originally bare NbN(100) in which 2.6 N per nm² were replaced by 3 Cl apiece, 0.78 nm² surface cell by r2SCAN+rVV10 (remark: from a provisional projection) => ICOHP_avg,before of retained Nb–N back bonds for surface Nb that ends up bonded to 1 added Cl -3.80 eV, avg. ICOHP (Nb–N back bonds, intact), after modification, surface Nb bound to 1 added Cl -3.62 eV